Computed values

We ran optB86b-vdW on an antiparallel bilayer of SnSe2 on GaSe sliding from AbbA BaC to AbbA CbA stacking (sites lettered from the bottom, anions in capitals, strained to a common lattice) (remark: not checked against measurements; sensitive to the choice of valence shells) and found that its interlayer binding energy (in AbbA CbA stacking) is 19.84 meV/Å², its sliding barrier (out of AbbA CbA stacking) is 21.43 meV per unit cell, its sliding barrier per area (out of AbbA CbA stacking) is 1.713 meV/Å², its sliding barrier (out of AbbA BaC stacking) is 12.80 meV per unit cell and its peak interlayer shear stress (out of AbbA CbA stacking) is 365 MPa.

When the gas-phase reaction Ba(OAc)2 → Ba(OAc) + OAc is calculated with PBE0-D3(BJ), the shortest Ba-O distance to the leaving ligand in the reactant is 2.576 Å, the longest Ba-O distance to the leaving ligand in the reactant is 2.587 Å, the total Wiberg-Mayer bond order to the leaving ligand is 0.25, the Bader charge on the leaving ligand in the reactant is -0.85 e and the electronic dissociation energy to unrelaxed fragments is 529 kJ/mol.

We ran scalar-relativistic r2SCAN on an isolated neutral Pd–Lu atom pair (lowest electronic state found) and found that its energy of the next electron configuration found above the lowest (0.4 Å apart) is 0.57 eV, its energy of the next electron configuration found above the lowest (0.45 Å apart) is 0.29 eV, its energy of the next electron configuration found above the lowest (0.5 Å apart) is 0.21 eV, its energy of the next electron configuration found above the lowest (0.6 Å apart) is 0.57 eV, its energy of the next electron configuration found above the lowest (0.7 Å apart) is 0.70 eV and its energy of the next electron configuration found above the lowest (0.8 Å apart) is 0.45 eV.

When the coherent (111) twin boundary in zinc selenide in F-43m, No. 216 (a rotation twin, under 2% compressive biaxial strain in the plane, repeated every 36 Å) is calculated with HSE06 on r2SCAN geometries (remark: not checked against measurements), the theoretical band gap without the fault is 2.447 eV.

When an O atom (neighbours Ga at 1.84 Å (which has 3 O), Ga at 1.88 Å (4 O), In at 2.10 Å (5 O); 3.09 Å from the defect) at an O vacancy (charge +1; the missing O was bonded to 3 Ga; nearest metals Ga at 1.8 Å, Ga at 2.5 Å, Ga at 2.7 Å, In at 3.0 Å and Ga at 3.3 Å) in amorphous In-Ga oxide (In:Ga = 1:1) is calculated with r²SCAN (remark: not checked against measurements; a learned potential made the glass; it may ionize in a larger cell; this form is never the stable one in HSE06), the isotropic ¹⁷O hyperfine coupling is -83.0 MHz, the principal ¹⁷O hyperfine value (smallest in size) is -76.0 MHz, the principal ¹⁷O hyperfine value (middle in size) is -77.0 MHz and the principal ¹⁷O hyperfine value (largest in size) is -97.0 MHz.

We ran rev-vdW-DF2 on CH₃C(O)O(ads) → CH₂C(O)O(ads) + H(ads) on the Mo(111) surface (remark: not checked against measurements) and found that its reaction energy (each species adsorbed separately) is -0.36 eV.

When an O atom (bonded to 3 Ga; 3.40 Å from the defect) at an O vacancy (charge +2; the missing O was bonded to 4 Ga; nearest metals Ga at 2.1 Å, Ga at 2.2 Å, Ga at 2.3 Å, Ga at 2.4 Å and Ga at 3.3 Å) in a-Ga₂O₃ is calculated with LAK on r2SCAN geometries (remark: such values missed their lab check; a learned potential made the glass), the quadrupole coupling C_Q of ¹⁷O is 3.21 MHz.

We ran r2SCAN+rVV10//rev-vdW-DF2 on Ir(CH₂CHCHCH₂) adsorbed on the Ir (111) facet (remark: the same calculation in rev-vdW-DF2 missed its lab check) and found that its formation energy (against Ir(s), CH4(g) and H2(g)) is 4.04 eV.

When the ligand transfer F* + Sn(acac)2 → acac* + SnF(acac), which hands acac to a top Zn atom (originally bonded to 4 F and 1 O) on fluorinated wurtzite ZnO (10-10) surface with an F coverage of 11.9 nm⁻² (1.34 nm² cell) is calculated with ωB97M-V//r2SCAN+rVV10 (remark: r2SCAN+rVV10 missed its lab check on barriers; a higher saddle may lie on the way; a lower path may exist; the barrier may be largely the molecule's release from another site; the product has a lower form; the saddle may be that of another motion; the surface is metastable, as it has a lower form), the overall barrier (largest rise from any state to a later one, desorption included) is 1.97 eV.

When the reaction AlH* → Al* + H* on Cu(111) is calculated with harmonic transition-state theory on RPBE//rev-vdW-DF2, the log10 of the forward rate constant in s⁻¹ (200 °C) is 5.7, the log10 of the forward rate constant in s⁻¹ (300 °C) is 7.0, the log10 of the forward rate constant in s⁻¹ (400 °C) is 7.9 and the log10 of the backward rate constant in s⁻¹ (300 °C, per site at unit coverages) is 10.8.

We ran r2SCAN+rVV10 on B in place of Ga at the 180° domain wall on (21-30) in wurtzite GaN (an IDB* with a kink every 2½ cells, whose step moves those kinks, charge 0, one defect per 87 Å² of wall) (remark: not checked against measurements) and found that its binding energy to the wall (positive if they attract) is 0.262 eV and its size of its energy difference between the two domains is 0.000 eV.

We ran B2GP-PLYP-D3(BJ)//ωB97X-D3(BJ) on the gas-phase dissociation PH(NMe2) → P(NMe2) + H (remark: not checked against measurements) and found that its bond dissociation energy at 0 K is 3.12 eV.

We ran scalar-relativistic MP2 on an isolated neutral Ni–Tc atom pair (lowest electronic state found, relative to the separate atoms) (remark: not checked against measurements; far from CCSD(T), as second order isn't enough) and found that its interaction energy (1.5 Å apart) is 4.763 eV.

We ran r2SCAN+rVV10 on the reaction O-SiH3* + H2O → O-SiH2(OH)* + H2 (co-reactant's ligand exchange; following O-H* + SiH3(NiPr2) → O-SiH3* + HNiPr2; the grafted Si is bonded to one O of the surface) on amorphous InGaZnO₄ surface bearing 6.9 OH groups per nm² (1.16 nm² cell) (remark: one patch of a glass that a learned potential made) and found that its length of the new Si-O bond in the product is 1.63 Å and its length of the new H-O bond in the product is 0.96 Å.

When aqueous-phase [Y(NH₃)(H₂O)₇]3+ (square antiprismatic, singlet) is calculated with ωB97M-V/SMD//B3LYP-D4 with no outer waters, the HOMO energy is -11.892 eV, the LUMO energy (may be a diffuse state) is 0.228 eV, the continuum solvation energy is -1812.4 kJ/mol and the dipole moment (about the center of mass) is 6.24 D.

We ran rev-vdW-DF2 on the reaction Rh(acac)(CO)2* + O* → Rh(CH3C(O)CHC(CH2)O)(CO)2* + OH* on Rh(111) precovered with 5.1 O per nm² (1.57 nm² cell, acac: acetylacetonate) (remark: this method missed its lab check on clean surfaces' barriers) and found that its activation barrier from the separately adsorbed reactants is 1.01 eV.

When a Pd dopant on a Si site in ordered Ge₀.₂₅Si₀.₇₅ in P-4m2, No. 115 (an ordered alloy, on the 1c site with 4 Si neighbours at a mean 2.36 Å, with the pure elements as reservoirs) is calculated with HSE (remark: a hybrid suits this metal reservoir poorly; not checked against measurements), the formation energy with Fermi level in mid gap is 1.10 eV, the most stable charge with Fermi level in mid gap is 0.00 e, the formation energy with Fermi level at valence band top (charge +1) is 0.89 eV, the formation energy with Fermi level at valence band top (charge 0) is 1.10 eV and the formation energy with Fermi level at valence band top (charge -1) is 1.76 eV.

When the gas-phase dissociative electron attachment e⁻ + TiCl3(OSiMe3) → TiCl3⁻ + OSiMe3 is calculated with B2GP-PLYP-D3(BJ)//ωB97X-D3(BJ) (remark: not checked against measurements), the thermochemical threshold energy at 0 K is 3.12 eV.

When antisite Si on the N sublattice in β-silicon nitride (charge 0, spin 1/2, on the N site with 3 Si at a mean 1.73 Å, about C3h symmetry) is calculated with PBEsol on HSE06 geometries (remark: this charge is never the stable one), the net spin on all the N atoms is 0.35 electrons and the net spin on all the Si atoms is 0.65 electrons.

When O-site vacancy in 5:1 In:Zn amorphous oxide (cation atomic ratio) (174-atom sample no. 5) is calculated with r2SCAN + transition-state theory (remark: a learned potential made the glass; not checked against measurements; corrected for the glass's own relaxation), the log10 of the defect's diffusivity in cm²/s (charge +2, at 100 °C) is -15.6, the log10 of the defect's diffusivity in cm²/s (charge +2, at 200 °C) is -12.8, the log10 of the defect's diffusivity in cm²/s (charge +2, at 300 °C) is -10.9 and the log10 of the defect's diffusivity in cm²/s (charge +2, at 400 °C) is -9.6.

We ran LAK on r2SCAN geometries on an O atom (bonded to 3 In and 1 Zn; 3.06 Å from the defect) at interstitial H (charge +1; as a hydroxyl; nearest metals Zn at 2.3 Å, Zn at 2.5 Å, In at 2.6 Å, Zn at 2.9 Å and In at 2.9 Å) in amorphous In-Zn-O with In:Zn = 1:1 (remark: such values missed their lab check; a learned potential made the glass) and found that its quadrupole coupling C_Q of ¹⁷O is 2.65 MHz.

When the gas-phase dissociative ionization e⁻ + Nb(OEt)2 → Nb(OEt) + OEt⁺ (rearranged) + 2 e⁻ is calculated with ωB97M-V//ωB97X-D3(BJ) (remark: not checked against measurements), the thermochemical threshold energy at 0 K is 11.36 eV.

We ran RPBE//rev-vdW-DF2 on Cl atom transfer from adsorbed SiClF to the Si-terminated NbSi₂(10-12) surface, leaving SiF* and found that its activation barrier from the adsorbed reactant is 0.28 eV.

We ran CCSD(T)//ωB97X-D3(BJ) on the gas-phase dissociation CaBr2 → CaBr + Br (remark: not checked against measurements) and found that its bond dissociation energy at 0 K is 4.38 eV.